Calculated properties

W_Ga-H complex near the a-SiO2/a-InGaZnO4 interface, at a depth of 6.1 Å in amorphous InGaZnO4 from interface 1 by DFT-r2SCAN (remark: one site in one model; includes a wider rearrangement of the stack; an unsure charge correction; the passivant doesn't stay bonded at the defect; not checked against measurements) → binding energy versus interstitial H 6.0 Å into amorphous InGaZnO4, positive if bound, p-type limit with E_F at the a-InGaZnO4 VBM -0.32 eV, binding energy versus interstitial H 6.0 Å into amorphous InGaZnO4, positive if bound, E_F at the center of the a-InGaZnO4 band gap -0.32 eV, H dissociation energy to interstitial H 6.0 Å into a-InGaZnO4, E_F at the CBM of a-InGaZnO4 -0.32 eV